## amorphous In-Ga-Zn oxide (In:Ga:Zn = 10:1:1), In atom (neighbours O at 2.10, 2.11, 2.12, 2.20, 2.30 and 2.39 Å; nearest metal In at 3.15 Å; 5.21 Å from the defect) at an O vacancy (charge +1; the missing O was bonded to 3 In; nearest metals In at 1.7 Å, In at 2.1 Å, In at 2.7 Å, In at 3.0 Å and In at 3.5 Å)
r2SCAN results
remark: a learned potential made the glass; the structure isn't a minimum in HSE06; this form is never the stable one in HSE06
local s spin magnetization inside the PAW sphere: 0.002 electrons
p-projected spin density integrated over the atomic PAW sphere: 0.002 electrons
d component of the site-projected spin magnetisation (PAW sphere): 0.001 electrons